Calculated properties

- CdZn₄SSe₄ (I-4m2, tetragonal): PBEsol E_form -0.67 eV/atom
- Au2PdZn (P4/mmm): LDA (remark: doubtful) average v_F 9.080 10⁵ m/s
- IrC (iridium carbide) (P6₃/mmc, hexagonal), fixed IrB cell: r2SCAN lowest zone-center optical phonon frequency (negative if imaginary) -839.0 cm^-1
- Ti3Nb2AlRu6 (C2/m): BLYP average DOS within approximately ±0.4 eV of the Fermi level 0.579 states/eV per atom
- K₂CdGeSe₄ (I-42m, tetragonal): r²SCAN+D3(BJ) harmonic mean of the directional hole effective masses 0.925 m_0
- W₄Pd intermetallic (Fmmm, orthorhombic): HSE06 (remark: without LO-TO splitting) highest optical phonon frequency at Γ 220 cm^-1
- Co₄Ga₃Ge (cobalt gallium germanide) (P4/mmm, tetragonal): LDA average DOS within approximately ±0.2 eV of the Fermi level 0.702 states/eV per atom, spin polarization P close to the Fermi level 18.44 %, largest atomic spin magnetic moment 0.450 μB
- MgC₂ (magnesium carbide) (P6/mmm, hexagonal), fixed MgB₂ cell: LAK theoretical energy gap 0.00 eV
- SrPtZnAl2 (I4mm): HSEsol+SOC average DOS within approximately ±0.2 eV of the Fermi level 0.442 states/eV per atom
- SiSn (P6₃mc, hexagonal), pressurized to 4 GPa: LDA cell volume per atom 24.5 Å³ per atom
- Ti2HgI4 (C2/m): HSEsol theoretical energy gap 0.33 eV
- SrCr2C2 (I4/mmm), +1% biaxial strain in the (001) plane: HSE06 average DOS within approximately ±0.2 eV of the Fermi level 0.236 states/eV per atom, spin polarization P close to the Fermi level 4.04 %, largest atomic spin magnetic moment 2.291 μB, elastic strain energy 2.663 meV/atom, average of the two in-plane principal stresses (tension taken as positive) 2.763 GPa